Simulation summary

With DFT (r2SCAN), we obtain for CsNaH2 (space group P4/nmm) a mh (∥ ab) of 1.0 mₑ.
With r²SCAN+rVV10, we obtain for CsNbSBr4 (space group C2) a b-axis hole mass mh,b of 1.6 mₑ, a hole mass 4° off [10−1] of 3.0 mₑ and a hole mass 24° off [101] of 6.1 mₑ.
Calculations on Bi3SnO7 (space group C222_1) with DFT (r2SCAN) yield a hole effective mass along a of 2.4 mₑ, a mh* (∥ c) of 8.7 mₑ and a b-axis hole mass mh,b of 12 mₑ.
With DFT (r2SCAN), we obtain for GdBiCu2O2Se2 (space group P4mm) a mh (∥ ab) of 1.4 mₑ and a mh* (∥ c) of 5.2 mₑ.
With DFT (r2SCAN), we obtain for CaYSe2F (space group P4/nmm) a mh (∥ ab) of 0.72 mₑ.
Calculations on C4H10CoKN2O7 (space group P2/c) with r²SCAN+U+rVV10 yield a valence-band hole effective mass at an angle of 17° to the reciprocal axis a* of 3.3 mₑ, a b-axis hole mass mh,b of 4.5 mₑ and a mh* (17° from c) of 23 mₑ.
With DFT (r2SCAN), we obtain for LiPbAuS2 (space group P2/c) a hole mass 10° off [10−1] of 0.33 mₑ, a b-axis hole mass mh,b of 0.76 mₑ and a hole mass 7° off [101] of 0.87 mₑ.
With r²SCAN+rVV10, we obtain for Pb4GeTeS4 (space group R3m) a mh (∥ ab) of 0.22 mₑ and a mh* (∥ c) of 0.15 mₑ.
With DFT (r2SCAN), we obtain for copper metavanadate (space group P-1) an effective mass of holes at 9° to the b-axis of 2.4 mₑ, a hole effective mass at 21° from the normal to the ab plane of 9.5 mₑ and a valence-band hole effective mass at an angle of 22° to the reciprocal axis a* of 17 mₑ.
With r²SCAN+rVV10, we obtain for LaI2Br (space group Cmcm) a mh* (∥ c) of 0.38 mₑ, a hole effective mass along a of 2.9 mₑ and a b-axis hole mass mh,b of 3.2 mₑ.
With DFT (r2SCAN), we obtain for Cs4RbF5 (space group I4/m) a mh (∥ ab) of 5.7 mₑ and a mh* (∥ c) of 1.1 mₑ.
With r²SCAN+U, we obtain for NiSnF4 (space group P-1) an effective mass of holes at 6° to the b-axis of 0.85 mₑ, a hole effective mass at 8° from the a axis of 2.0 mₑ and a hole effective mass at 8° from the normal to the ab plane of 8.7 mₑ.